Computed values

Calculations on the band of the bend of OH bonded to Hf and Si (one mode per cell) at the reacting site after the step O-H* + HfCl4 → O-HfCl3* + HCl on hydroxylated α-cristobalite SiO2(101) (single silanols, 4.9 OH/nm²) (in-plane cell area of 1.6 nm²) with GGA-PBEsol (remark: such values missed their lab check in r2SCAN+rVV10; the product may have lower forms) yield a harmonic wavenumber of 1152 cm-1.
Calculations on the band of the wag of PH2 bonded to Si (one mode per cell) at the reacting site after the step PH3(g) → PH2* + H* (at the two atoms of one dimer (bare Si and bare C)) on clean 2×1-reconstructed Si(001) surface (in-plane cell area of 2.4 nm²) with rev-vdW-DF2 (remark: the product may have lower forms) yield a harmonic wavenumber of 625 cm-1.